First-principles data

HgLu2O4 (P-3m1, #164), temperature: 300; hybrid DFT (HSE06); HSE06 BTE lattice thermal conductivity κ_L in the best-conducting direction at 300 K: 5.67 W/m·K; direction-averaged LTC in the isotopically pure limit at 300 K (phonon BTE at the HSE06 level): 5.46 W/m·K; four-phonon scattering fraction for heat-carrying phonons at 300 K (BTE, HSE06): 7.0 %; phonon mean free path at 50% cumulative lattice thermal conductivity at 300 K (BTE, HSE06): 38.8 nm; lattice contribution to the a-axis thermal conductivity at 300 K (HSE06 + BTE): 5.32 W/m·K; phononic thermal conductivity κ_ph parallel to the crystallographic b axis at 300 K from the BTE at the HSE06 level: 5.32 W/m·K
FeSi-type RuSi, temperature: 300; hybrid DFT (HSE06); HSE06 BTE lattice thermal conductivity κ_L in the best-conducting direction at 300 K: 19.62 W/m·K; direction-averaged LTC in the isotopically pure limit at 300 K (phonon BTE at the HSE06 level): 20.70 W/m·K; four-phonon scattering fraction for heat-carrying phonons at 300 K (BTE, HSE06): 2.5 %; phonon mean free path at 50% cumulative lattice thermal conductivity at 300 K (BTE, HSE06): 73.1 nm; lattice contribution to the a-axis thermal conductivity at 300 K (HSE06 + BTE): 19.62 W/m·K; phononic thermal conductivity κ_ph parallel to the crystallographic b axis at 300 K from the BTE at the HSE06 level: 19.62 W/m·K
PtCoAsO6 (P312, #149), temperature: 300; hybrid DFT (HSE06); HSE06 BTE lattice thermal conductivity κ_L in the best-conducting direction at 300 K: 35.51 W/m·K; direction-averaged LTC in the isotopically pure limit at 300 K (phonon BTE at the HSE06 level): 34.80 W/m·K; four-phonon scattering fraction for heat-carrying phonons at 300 K (BTE, HSE06): 1.3 %; phonon mean free path at 50% cumulative lattice thermal conductivity at 300 K (BTE, HSE06): 109.6 nm; lattice contribution to the a-axis thermal conductivity at 300 K (HSE06 + BTE): 35.51 W/m·K; phononic thermal conductivity κ_ph parallel to the crystallographic b axis at 300 K from the BTE at the HSE06 level: 35.51 W/m·K
Lu2ZrO5 (C2/c), temperature: 300; hybrid DFT (HSE06); HSE06 BTE lattice thermal conductivity κ_L in the best-conducting direction at 300 K: 6.18 W/m·K; direction-averaged LTC in the isotopically pure limit at 300 K (phonon BTE at the HSE06 level): 5.78 W/m·K; four-phonon scattering fraction for heat-carrying phonons at 300 K (BTE, HSE06): 5.0 %; phonon mean free path at 50% cumulative lattice thermal conductivity at 300 K (BTE, HSE06): 50.9 nm; lattice contribution to the a-axis thermal conductivity at 300 K (HSE06 + BTE): 6.10 W/m·K; phononic thermal conductivity κ_ph parallel to the crystallographic b axis at 300 K from the BTE at the HSE06 level: 5.54 W/m·K
hexagonal Li2O2, temperature: 300; hybrid DFT (HSE06); HSE06 BTE lattice thermal conductivity κ_L in the best-conducting direction at 300 K: 5.25 W/m·K; direction-averaged LTC in the isotopically pure limit at 300 K (phonon BTE at the HSE06 level): 5.01 W/m·K; four-phonon scattering fraction for heat-carrying phonons at 300 K (BTE, HSE06): 22.7 %; phonon mean free path at 50% cumulative lattice thermal conductivity at 300 K (BTE, HSE06): 4.2 nm; lattice contribution to the a-axis thermal conductivity at 300 K (HSE06 + BTE): 5.25 W/m·K; phononic thermal conductivity κ_ph parallel to the crystallographic b axis at 300 K from the BTE at the HSE06 level: 5.25 W/m·K
HfIn2O5 (Pnma, #62); hybrid DFT (HSE06); HSE06 BTE lattice thermal conductivity κ_L in the best-conducting direction at 300 K: 2.90 W/m·K
GeSiO4 (I-4, #82); hybrid DFT (HSE06); HSE06 BTE lattice thermal conductivity κ_L in the best-conducting direction at 300 K: 11.74 W/m·K
BeCaO2 (P2_12_12_1, #19), temperature: 300; hybrid DFT (HSE06); HSE06 BTE lattice thermal conductivity κ_L in the best-conducting direction at 300 K: 5.17 W/m·K; direction-averaged LTC in the isotopically pure limit at 300 K (phonon BTE at the HSE06 level): 4.84 W/m·K; four-phonon scattering fraction for heat-carrying phonons at 300 K (BTE, HSE06): 4.0 %; phonon mean free path at 50% cumulative lattice thermal conductivity at 300 K (BTE, HSE06): 22.8 nm; lattice contribution to the a-axis thermal conductivity at 300 K (HSE06 + BTE): 4.75 W/m·K; phononic thermal conductivity κ_ph parallel to the crystallographic b axis at 300 K from the BTE at the HSE06 level: 5.17 W/m·K
half-Heusler BiNiEr, temperature: 300; hybrid DFT (HSE06); HSE06 BTE lattice thermal conductivity κ_L in the best-conducting direction at 300 K: 11.74 W/m·K; direction-averaged LTC in the isotopically pure limit at 300 K (phonon BTE at the HSE06 level): 11.87 W/m·K; four-phonon scattering fraction for heat-carrying phonons at 300 K (BTE, HSE06): 7.0 %; phonon mean free path at 50% cumulative lattice thermal conductivity at 300 K (BTE, HSE06): 36.0 nm; lattice contribution to the a-axis thermal conductivity at 300 K (HSE06 + BTE): 11.74 W/m·K; phononic thermal conductivity κ_ph parallel to the crystallographic b axis at 300 K from the BTE at the HSE06 level: 11.74 W/m·K
PtPb2O6 (Pnnm, #58); hybrid DFT (HSE06); HSE06 BTE lattice thermal conductivity κ_L in the best-conducting direction at 300 K: 21.41 W/m·K; increase in lattice thermal conductivity on isotopic purification at 300 K (HSE06): 0.38 %
AlNaO2 (Pna2_1, #33); hybrid DFT (HSE06); HSE06 BTE lattice thermal conductivity κ_L in the best-conducting direction at 300 K: 10.13 W/m·K
Y2SiS (I4_1/amd, #141), temperature: 300; hybrid DFT (HSE06) (remark: without scattering by electrons; metallic, and in good metals electrons carry most of the heat; the lattice part leaves out scattering by electrons, so may be too high); HSE06 BTE lattice thermal conductivity κ_L in the best-conducting direction at 300 K: 15.89 W/m·K; direction-averaged LTC in the isotopically pure limit at 300 K (phonon BTE at the HSE06 level): 14.48 W/m·K; lattice contribution to the a-axis thermal conductivity at 300 K (HSE06 + BTE): 15.89 W/m·K; phononic thermal conductivity κ_ph parallel to the crystallographic b axis at 300 K from the BTE at the HSE06 level: 15.89 W/m·K; c-axis lattice thermal conductivity at 300 K from the Boltzmann transport equation with HSE06: 11.47 W/m·K
ZnMgS2 (Pna2_1, #33), temperature: 300; hybrid DFT (HSE06); HSE06 BTE lattice thermal conductivity κ_L in the best-conducting direction at 300 K: 13.38 W/m·K; direction-averaged LTC in the isotopically pure limit at 300 K (phonon BTE at the HSE06 level): 13.27 W/m·K; four-phonon scattering fraction for heat-carrying phonons at 300 K (BTE, HSE06): 8.5 %; phonon mean free path at 50% cumulative lattice thermal conductivity at 300 K (BTE, HSE06): 174.6 nm; lattice contribution to the a-axis thermal conductivity at 300 K (HSE06 + BTE): 12.29 W/m·K; phononic thermal conductivity κ_ph parallel to the crystallographic b axis at 300 K from the BTE at the HSE06 level: 12.81 W/m·K
ZnHgSeS (R3m, #160); hybrid DFT (HSE06); HSE06 BTE lattice thermal conductivity κ_L in the best-conducting direction at 300 K: 3.79 W/m·K
InHgAsSe (R3m, #160), temperature: 300; hybrid DFT (HSE06); HSE06 BTE lattice thermal conductivity κ_L in the best-conducting direction at 300 K: 2.47 W/m·K; direction-averaged LTC in the isotopically pure limit at 300 K (phonon BTE at the HSE06 level): 2.21 W/m·K; four-phonon scattering fraction for heat-carrying phonons at 300 K (BTE, HSE06): 31.0 %; phonon mean free path at 50% cumulative lattice thermal conductivity at 300 K (BTE, HSE06): 18.3 nm; lattice contribution to the a-axis thermal conductivity at 300 K (HSE06 + BTE): 2.47 W/m·K; phononic thermal conductivity κ_ph parallel to the crystallographic b axis at 300 K from the BTE at the HSE06 level: 2.47 W/m·K
Mg2Si (Fm-3m); hybrid DFT (HSE06); HSE06 BTE lattice thermal conductivity κ_L in the best-conducting direction at 300 K: 11.63 W/m·K
AlYN2 (Pmc2_1, #26); hybrid DFT (HSE06); HSE06 BTE lattice thermal conductivity κ_L in the best-conducting direction at 300 K: 30.91 W/m·K; increase in lattice thermal conductivity on isotopic purification at 300 K (HSE06): 0.05 %
K2SiAs2 (Ibam, #72); hybrid DFT (HSE06); HSE06 BTE lattice thermal conductivity κ_L in the best-conducting direction at 300 K: 2.51 W/m·K
pyrochlore Sn2Nd2O7; hybrid DFT (HSE06); HSE06 BTE lattice thermal conductivity κ_L in the best-conducting direction at 300 K: 4.47 W/m·K
wurtzite-derived TiZnN2; hybrid DFT (HSE06); HSE06 BTE lattice thermal conductivity κ_L in the best-conducting direction at 300 K: 25.31 W/m·K
ScMgBaF7 (P2_1/c, #14); hybrid DFT (HSE06); HSE06 BTE lattice thermal conductivity κ_L in the best-conducting direction at 300 K: 1.44 W/m·K
Y2O2Se (P-3m1, #164), temperature: 300; hybrid DFT (HSE06); HSE06 BTE lattice thermal conductivity κ_L in the best-conducting direction at 300 K: 14.74 W/m·K; direction-averaged LTC in the isotopically pure limit at 300 K (phonon BTE at the HSE06 level): 14.70 W/m·K; four-phonon scattering fraction for heat-carrying phonons at 300 K (BTE, HSE06): 5.1 %; phonon mean free path at 50% cumulative lattice thermal conductivity at 300 K (BTE, HSE06): 36.9 nm; lattice contribution to the a-axis thermal conductivity at 300 K (HSE06 + BTE): 14.74 W/m·K; phononic thermal conductivity κ_ph parallel to the crystallographic b axis at 300 K from the BTE at the HSE06 level: 14.74 W/m·K
AlGaAg2O4 (P-3m1, #164); hybrid DFT (HSE06); HSE06 BTE lattice thermal conductivity κ_L in the best-conducting direction at 300 K: 26.05 W/m·K
Y2HfO5 (Cmcm); hybrid DFT (HSE06); HSE06 BTE lattice thermal conductivity κ_L in the best-conducting direction at 300 K: 12.79 W/m·K